First-principles data

formula; space group; case; functional; remark; result; expt.
LaMnNiP2; I-4m2; -; r²SCAN with spin–orbit coupling; -; "orbital moment of La for c-axis magnetisation -0.014 μ_B; orbital moment of Mn for c-axis magnetisation 0.001 μ_B; orbital moment per La atom (M ∥ a) -0.006 μ_B; orbital moment per Mn atom (M ∥ a) 0.014 μ_B"; -
Sc4Co3Au; P4/mmm; -; r²SCAN with spin–orbit coupling; -; "orbital moment of Sc for c-axis magnetisation -0.015 μ_B; orbital moment per Sc atom (M ∥ a) -0.020 μ_B; orbital moment per Au atom (M ∥ a) 0.022 μ_B"; -
MgAu2Ge; P21/m; 197Au Mössbauer spectrum; r²SCAN; -; "Au quadrupole splitting 1.85 mm/s; gold electric field gradient (Vzz) 17.1 ×10²¹ V/m²; EFG asymmetry (Au) 0.35"; -
AgCuGa2Te2Se2; C2; selenium-site fluorine (FSe); DD-RSH-CAM; -; "trap level Et − Ev (1-/1+) 0.98 eV; trap depth Ec − Et (1-/1+) 0.55 eV"; -
barium hexafluorostannate; R-3; tin-site niobium (NbSn), growth conditions most conducive to defect formation; r²SCAN with HSE06 band edges; -; "defect formation energy at the valence band maximum (q = +1) -4.96 eV; defect formation energy at the valence band maximum (q = 0) 1.02 eV; defect formation energy at the valence band maximum (q = -1) 7.85 eV"; -
vertical BiTeBr/phosphorene heterostructure of monolayers; -; -; HSE06 with a spin-orbit shift; unreliable, as it has next to no gap; "calculated bandgap of phosphorene 1.554 eV; calculated bandgap of BiTeBr 1.226 eV"; -
Rb6Cl5; C2/m; -; HSE06; -; calculated direct band gap 0.95 eV; -
Ag2HgCl4; I-4; -; r²SCAN+rVV10; -; "mercury electric field gradient (Vzz) 20.8 ×10²¹ V/m²; EFG asymmetry (Hg) 0.00; Hg NQCC (absolute value) 195 MHz; highest Hg NQR frequency 97.4 MHz"; -
ZnAl4As4Se; R3m; holes; HSE06 with spin–orbit coupling; -; "peak thermoelectric power factor per relaxation time at 300 K 4.1 ×10¹⁰ W/(m K² s); peak thermoelectric power factor per relaxation time at 600 K 16 ×10¹⁰ W/(m K² s); peak thermoelectric power factor per relaxation time at 900 K 32 ×10¹⁰ W/(m K² s)"; -
Zr2FeP; P21/m; -; r²SCAN; -; θCW 108 K; -
ZrRuRhPt; Pmmm; -; r²SCAN; -; "ruthenium electric field gradient (Vzz) -2.87 ×10²¹ V/m²; EFG asymmetry (Ru) 0.72"; -
Ni3Pt; P63/mmc; -; r²SCAN with spin–orbit coupling; -; "MAE/V 4.66 MJ/m³; magnetocrystalline anisotropy energy 0.46 meV per magnetic atom; μ₀H_K 17 T; magnetic hardness parameter κ 3.43; upper bound on (BH)_max 99 kJ/m³"; -
Ca3BN3; P4/mmm; nitrogen-site sulfur (SN), Wyckoff position 1c at (0.5, 0.5, 0), growth conditions giving the defect its lowest formation energy; r²SCAN with HSE06 band edges; -; midgap formation energy 0.56 eV; -
Pd2AuGe4; R-3m; -; r²SCAN; -; "gold electric field gradient (Vzz) -16.7 ×10²¹ V/m²; EFG asymmetry (Au) 0.00"; -
Fe3Pd12Pt; P4/mmm; -; r²SCAN with spin–orbit coupling; -; "MAE/V 0.24 MJ/m³; magnetocrystalline anisotropy energy 0.12 meV per magnetic atom"; -
V2Co3Pt4; C2/m; -; r²SCAN; -; "vanadium electric field gradient (Vzz) 1.74 ×10²¹ V/m²; EFG asymmetry (V) 0.10; V NQCC (absolute value) 2.19 MHz; highest V NQR frequency 0.468 MHz"; -
SrCuAuSi2; I-4m2; Au-197 Moessbauer spectrometry; r²SCAN; -; "Au quadrupole splitting -0.37 mm/s; gold electric field gradient (Vzz) -3.51 ×10²¹ V/m²; EFG asymmetry (Au) 0.00"; -
NiPdI4; C2/m; -; r²SCAN+U+rVV10; -; "minimum palladium–iodine bond distance d_min 2.64 Å; minimum nickel–iodine bond distance d_min 2.71 Å"; -
Ba3Sr2Au; Immm; -; r²SCAN; -; (ρλ)_max (worst transport axis) 54.7 ×10⁻¹⁶ Ω m²; -
Sr2PtIrO6; C2/m; -; r²SCAN with spin–orbit coupling; -; "orbital magnetic moment of iridium with spins along [1 0 −0.59] 0.067 μ_B; orbital moment μL of Ir for b-axis magnetisation 0.032 μ_B"; -
Zr2Nb2Au; I4/mmm; -; r²SCAN; -; spectral width of the hyperbolic regime 0.00 eV; -
CdSnxSi1−xAs2 (x = 0.5); I-42d; chemically disordered alloy; HSE06; -; calculated E_gap 0.8 eV; -
non-crystalline Si0.63Al0.22La0.15OxNy (N/(N+O) = 0.24); -; -; r²SCAN+U with HSE06's shift; a learned potential made the glass; "calculated optical band gap (Tauc) 4.962 eV; refractive index n at λ = 633 nm 1.748"; -
EuNi2P2; I4/mmm; -; r²SCAN+U; -; θCW -30 K; Curie-Weiss temperature = -124 K